LDA gives PtGe2 in Cmce a density of states within about 0.4 eV of the Fermi level of 0.320 states/eV per atom.

LDA gives MnSe in F-43m (spins ferromagnetic) (remark: doubtful) a density of states within about 0.4 eV of the Fermi level of 0.876 states/eV per atom.

PBE gives Ti5MoC6 in C2/m a density of states within about 0.4 eV of the Fermi level of 0.291 states/eV per atom.

TPSS predicts that Li3Ni4NbO8 in C2/m (spins ferromagnetic) has a density of states within about 0.4 eV of the Fermi level of 0.144 states/eV per atom, a spin polarisation near the Fermi level of -2.32 % and a largest spin moment on one atom of 1.629 μB.

r2SCAN gives RuCoNi2Si8 in P4mm a density of states within about 0.4 eV of the Fermi level of 0.262 states/eV per atom.

MS2 gives Hf2SSeTe2 in P3m1 a density of states within about 0.4 eV of the Fermi level of 0.204 states/eV per atom.

PBE gives NiS in Fm-3m a density of states within about 0.4 eV of the Fermi level of 0.680 states/eV per atom and a largest spin moment on one atom of 0.333 μB. In experiments on NiS (B8 (NiAs type), P63/mmc), the ordered moment is 1.5 μB (for Ni, at 0 K).

PBEsol gives Ag9InSnBi in P3m1 a density of states within about 0.4 eV of the Fermi level of 0.329 states/eV per atom.

PBEsol gives TaNbW2O8 in Pm (+3% uniaxial strain along [001]) a density of states within about 0.4 eV of the Fermi level of 0.392 states/eV per atom, an energy relative to the unstrained cell of 5.641 meV/atom and a uniaxial stress, positive in tension of 5.700 GPa.

LDA (VWN) gives VSnTe4 in P3m1 (spins ferromagnetic) a density of states within about 0.4 eV of the Fermi level of 0.793 states/eV per atom, a spin polarisation near the Fermi level of 43.17 % and a largest spin moment on one atom of 1.510 μB.

PW91 predicts that HfZr5N6 in C2/m has a density of states within about 0.4 eV of the Fermi level of 0.302 states/eV per atom.

PBEsol predicts that Ta2CrC2 in R-3m (spins alternating (11-20) planes) has a density of states within about 0.4 eV of the Fermi level of 0.616 states/eV per atom, a largest spin moment on one atom of 1.389 μB and an energy relative to the ferromagnetic start of 52.95 meV per Cr atom.

LDA predicts that SnGe3 in P-4m2 (Pmm2 order) has a density of states within about 0.4 eV of the Fermi level of 0.083 states/eV per atom.

PBE gives TaNbN2 in P-6 (-2.4% biaxial strain in the (0001) plane, other dimensions held) a density of states within about 0.4 eV of the Fermi level of 0.133 states/eV per atom and a mean in-plane stress, positive in tension of -18.77 GPa.

r2SCAN predicts that W2CO in Cc has a density of states within about 0.4 eV of the Fermi level of 0.355 states/eV per atom.

PBE predicts that CrGa4 in Im-3m has a density of states within about 0.4 eV of the Fermi level of 0.137 states/eV per atom.

PBEsol gives Mg3Mn4O7 in Immm (-3.6% biaxial strain in the (100) plane, other dimensions held) a density of states within about 0.4 eV of the Fermi level of 0.338 states/eV per atom, a spin polarisation near the Fermi level of 5.21 %, a largest spin moment on one atom of 3.967 μB, an energy relative to the unstrained cell of 28.67 meV/atom and a mean in-plane stress, positive in tension of -12.65 GPa.

r2SCAN predicts that ZnAsS in Pnma has a density of states within about 0.4 eV of the Fermi level of 0.172 states/eV per atom.

PBE predicts that Zr5TiN6 in Pmmm has a density of states within about 0.4 eV of the Fermi level of 0.360 states/eV per atom.

PBEsol predicts that Co2Pd3Si10 in I4/mmm (+1.6% biaxial strain in the (001) plane, other dimensions held) has a density of states within about 0.4 eV of the Fermi level of 0.274 states/eV per atom, an energy relative to the unstrained cell of 7.075 meV/atom and a mean in-plane stress, positive in tension of 4.737 GPa.

PBEsol gives In2AuSb3 in Cm (P1 order) a density of states within about 0.4 eV of the Fermi level of 0.472 states/eV per atom and an energy relative to the Imm2 order of -3.601 meV/atom.

PBEsol gives Au2CuSn3 in P-3m1 (-1% uniaxial strain along [1-100]) a density of states within about 0.4 eV of the Fermi level of 0.343 states/eV per atom, an energy relative to the unstrained cell of 0.549 meV/atom and a uniaxial stress, positive in tension of -0.730 GPa.

LDA gives Al3B5As8 in Pm (at 6 GPa) a density of states within about 0.4 eV of the Fermi level of 0.189 states/eV per atom.

PBE gives CaZnFe4O8 in R3m (-3% uniaxial strain along [1-100]) (remark: doubtful: the cells may differ in a second way, such as a distortion that only some of them made, so their differences needn't come from the stated change) a density of states within about 0.4 eV of the Fermi level of 0.458 states/eV per atom, a spin polarisation near the Fermi level of -25.35 %, a largest spin moment on one atom of 3.652 μB, an energy relative to the unstrained cell of 3.067 meV/atom and a uniaxial stress, positive in tension of -3.618 GPa.